Computed values

With transition-state theory on rev-vdW-DF2//r²SCAN+rVV10, we obtain for MoO2Cl2 adsorbed on a full inhibitor layer of butylamine (bound by BuNH2 → C4H10N* + ½ H2; 5.6 per nm²) on clean (100) surface of TiN (1.78 nm² cell, gas at 10 Pa) (remark: not checked against measurements; it binds more strongly between the inhibitors; with estimated vibrations) a base-10 logarithm of the equilibrium fractional coverage of the intact adsorbate at 400 °C, without reactions of -9.2.
Calculations on tricarbonyl(trimethylenemethane)ruthenium adsorbed on a full inhibitor layer of butanethiol (bound by BuSH + OH* → C4H9S* + H2O; 5.6 per nm²), less one molecule per cell, on native copper oxide modeled as Cu2O(100) with 5.6 bridging OH nm⁻² (1.43 nm² cell, gas at 10 Pa) with transition-state theory on optB88-vdW//r²SCAN+rVV10 (remark: not checked against measurements; with estimated vibrations) yield a base-10 logarithm of the equilibrium fractional coverage of the intact adsorbate at 250 °C, without reactions of -7.3.
Calculations on Mo(CO)6 adsorbed on a full inhibitor layer of butanoic acid (bound by nPrCOOH + OH* → C4H7O2* + H2O; 3.4 per nm²) on amorphous SiO2 surface bearing 4.1 OH groups per nm² (1.45 nm² cell, gas at 10 Pa) with transition-state theory on ωB97M-V//r²SCAN+rVV10 (remark: not checked against measurements; one patch of a glass that a learned potential made; the slab has a lower form; with estimated vibrations) yield a base-10 logarithm of the equilibrium fractional coverage of the intact adsorbate at 250 °C, without reactions of -7.7.
Calculations on tricarbonyl(trimethylenemethane)ruthenium adsorbed on a full inhibitor layer of (dimethylamino)trimethylsilane (bound by SiMe3(NMe2) + H* → SiC3H9* + C2H7N; 2.7 per nm²), less one molecule per cell, on amorphous Al2O3 surface bearing 7.2 OH groups per nm² (1.11 nm² cell, gas at 10 Pa) with transition-state theory on optB88-vdW//r²SCAN+rVV10 (remark: not checked against measurements; one patch of a glass that a learned potential made; the slab has a lower form; with estimated vibrations) yield a base-10 logarithm of the equilibrium fractional coverage of the intact adsorbate at 250 °C, without reactions of -5.3.
Calculations on bis(ethylbenzene)molybdenum adsorbed on bare W(110) surface (1.13 nm² cell, gas at 10 Pa) with transition-state theory on rev-vdW-DF2//r²SCAN+rVV10 (remark: this method missed its lab check on desorption; a lower, reacted state exists; a structure isn't fully relaxed; crowded by its periodic images; the adsorbed molecule has a nearly broken bond) yield a base-10 logarithm of the equilibrium fractional coverage of the intact adsorbate at 250 °C, without reactions of 0.0.
With transition-state theory on r²SCAN+rVV10, we obtain for SiH3Cl adsorbed on NH2/NH-terminated amorphous Si3N4 (4.3 NH2/nm², 4.3 NH/nm²) (1.16 nm² cell, gas at 10 Pa) (remark: not checked against measurements; one patch of a glass that a learned potential made; the slab has a lower form) a base-10 logarithm of the equilibrium fractional coverage of the intact adsorbate at 250 °C, without reactions of -5.6.
Calculations on MoO2Cl2 adsorbed on a full inhibitor layer of butylphosphonic acid (bound by BuPO3H2 + OH* → PC4H10O3* + H2O; 3.3 per nm²) on amorphous HfO2 with 6.7 OH per nm² (1.19 nm² cell, gas at 10 Pa) with transition-state theory on r²SCAN+rVV10 (remark: not checked against measurements; one patch of a glass that a learned potential made; the reference layer relaxed to a lower form; with estimated vibrations) yield a base-10 logarithm of the equilibrium fractional coverage of the intact adsorbate at 400 °C, without reactions of -8.5.
Calculations on HfCl4 adsorbed on hydroxylated hexagonal La2O3(0001) (10.0 OH/nm²) (1.20 nm² cell, gas at 10 Pa) with transition-state theory on optB88-vdW//r²SCAN+rVV10 (remark: not checked against measurements; includes a rearrangement of the surface; the slab has a lower form; the surface has many forms, and lower ones may exist) yield a base-10 logarithm of the equilibrium fractional coverage of the intact adsorbate at 250 °C, without reactions of 0.0.
Calculations on (dimethylamino)trimethylsilane adsorbed on Si(110) surface with each topmost Si atom capped by one hydrogen atom (1.25 nm² cell, gas at 10 Pa) with transition-state theory on optB88-vdW//r²SCAN+rVV10 (remark: not checked against measurements) yield a base-10 logarithm of the equilibrium fractional coverage of the intact adsorbate at 250 °C, without reactions of -7.7.
With transition-state theory on r²SCAN+rVV10, we obtain for HfCl4 adsorbed on a full inhibitor layer of acetic acid (bound by AcOH → C2H3O2* + ½ H2; 7.6 per nm²) on bare Ru(0001) surface (1.57 nm² cell, gas at 10 Pa) (remark: not checked against measurements; with estimated vibrations) a base-10 logarithm of the equilibrium fractional coverage of the intact adsorbate at 250 °C, without reactions of -9.9.
Calculations on imidazole adsorbed on bare Cu(111) (0.88 nm² cell, gas at 10 Pa) with transition-state theory on rev-vdW-DF2//r²SCAN+rVV10 (remark: this method missed its lab check on desorption) yield a base-10 logarithm of the equilibrium fractional coverage of the intact adsorbate at 250 °C, without reactions of -5.2.
With transition-state theory on r²SCAN+rVV10, we obtain for MoOF4 adsorbed on amorphous Ta2O5 surface bearing 4.7 OH groups per nm² (1.27 nm² cell, gas at 10 Pa) (remark: not checked against measurements; includes a surface proton's move; one patch of a glass that a learned potential made; the slab has a lower form) a base-10 logarithm of the equilibrium fractional coverage of the intact adsorbate at 250 °C, without reactions of 0.0.
With transition-state theory on r²SCAN+rVV10, we obtain for MoOCl4 adsorbed on amorphous WO3 with 4.1 OH per nm² (a model of tungsten's native oxide) (1.46 nm² cell, gas at 10 Pa) (remark: not checked against measurements; one patch of a glass that a learned potential made) a base-10 logarithm of the equilibrium fractional coverage of the intact adsorbate at 250 °C, without reactions of -4.6.